Computed values

According to r²SCAN+rVV10, TlGaAlI$_3$ in P2$_1$/m, monoclinic has a formation enthalpy of -0.34 eV/atom.

According to DFT (r2SCAN), magnesium germanium nitride in I$\bar{4}$2d, tetragonal has a formation enthalpy of -0.71 eV/atom.

At the r²SCAN+U level, NiCo$_2$(PO$_4$)$_2$ in C2/m, monoclinic shows a formation enthalpy of -1.96 eV/atom.

At the DFT (r2SCAN) level, Mg$_2$CdIn$_6$Ge$_3$P$_{12}$ in I222, orthorhombic shows a formation enthalpy of -0.35 eV/atom.

At the DFT (r2SCAN) level, SrBeAl(BO$_3$)$_2$F in R3, rhombohedral shows a formation enthalpy of -3.06 eV/atom.

According to DFT (r2SCAN), TcCo in Pmma, orthorhombic has a formation enthalpy of 0.04 eV/atom.

According to DFT (r2SCAN), lithium metaniobate in Pca2$_1$, orthorhombic has a formation enthalpy of -2.78 eV/atom. In the lab, LiNbO3 (hexagonal, R3c) shows a formation enthalpy of -1365.2 kJ/mol, or -2.8299 eV/atom (298 K).

At the hybrid DFT (HSE06) level, Sc(C$_2$H$_3$O$_3$N$_2$)(OH)F in P$\bar{1}$, triclinic shows a formation enthalpy of -1.46 eV/atom.